{"formula": "B1 CaTe", "xc": "GW (G₀W₀@PBE)", "calculated min. direct gap [eV]": 3.921}
{"formula": "rock-salt NaI", "xc": "GW (G₀W₀@PBEsol)", "calculated min. direct gap [eV]": 5.720, "measured": "band gap 5.9 eV"}
{"formula": "half-Heusler ScPdSb", "sg": "F-43m", "case": "at 3 GPa", "xc": "HSE06", "calculated min. direct gap [eV]": 1.582}
{"formula": "rhombohedral Al4C3", "case": "at 12 GPa", "xc": "PBE", "calculated min. direct gap [eV]": 2.143}